Within DFT-r2SCAN, CaMgSn6 [P4/mmm] is found to have a DOS within ~0.4 eV of EF of 0.426 states/eV per atom.
A Mg_i[0] center in Mg4Pd2Sn5 [P2/m] (supercell of 33 atoms) was studied in HSEsol, where its DOS within ~0.4 eV of EF equals 0.329 states/eV per atom.
Within DFT-PBEsol, a Pt_Ag center (4-fold site) in LaAg2Al2 [Cmme] (on 1 of 12 sublattice sites) is found to have a DOS within ~0.4 eV of EF of 0.614 states/eV per atom.
A V_Ta[0] center (3-fold site) in Hf2Ta2C3 [R3m] (supercell of 28 atoms) was studied in DFT-PBEsol (remark: doubtful: the average over energy may be far from the value at the Fermi level itself, and can even change the other way), where its DOS within ~0.4 eV of EF equals 0.376 states/eV per atom.